DFT results

Crystal & Case & Theory & Remark & Result \\
\hline
non-crystalline In–Ga–Zn oxide with [In]:[Ga]:[Zn] = 3:1:1 & In atom (neighbours O at 2.06, 2.10, 2.14, 2.24 and 2.27 Å; nearest metal Zn at 3.22 Å; 2.65 Å from the defect) at interstitial H (charge +1; as a hydroxyl; nearest metals In at 2.5 Å, Ga at 2.6 Å, In at 2.7 Å, In at 2.7 Å and In at 2.7 Å) & HSE06 on r2SCAN geometries & such values missed their lab check, which had only other elements; a learned potential made the glass & ¹¹⁵In quadrupolar coupling constant C_Q -208 MHz; asymmetry parameter η of the electric field gradient tensor 0.20 \\
an extra Pt atom in amorphous Ru50Ti50 & relaxed from the largest voids, mean over sites & PBEsol on r2SCAN geometries & not checked against measurements; a learned potential made the glass & transition-state solution energy for the easiest hop, relative to bulk platinum 0.32 eV \\
non-crystalline In–Ga–Zn oxide with [In]:[Ga]:[Zn] = 1:2:1 & Ga atom (bonded to 4 O; 2.38 Å from the defect) at interstitial H (charge +1; as a hydroxyl; nearest metals Ga at 2.4 Å, Ga at 2.8 Å, Ga at 2.8 Å, Zn at 2.8 Å and Ga at 2.9 Å) & HSE06 on r2SCAN geometries & such values missed their lab check; a learned potential made the glass; includes a lasting rearrangement of the glass & C_Q(⁷¹Ga) -19.3 MHz \\
non-crystalline Ga-Zn oxide of metal composition Ga:Zn = 1:2 & O atom (bonded to 1 Ga and 3 Zn; 3.30 Å from the defect) at an O vacancy (charge +2; the missing O was bonded to 3 Zn; nearest metals Zn at 1.8 Å, Zn at 1.9 Å, Ga at 3.0 Å, Ga at 3.1 Å and Ga at 3.2 Å) & HSE06 on r2SCAN geometries & such values missed their lab check; a learned potential made the glass; includes a lasting rearrangement of the glass & ¹⁷O quadrupole coupling constant (C_Q) -2.00 MHz \\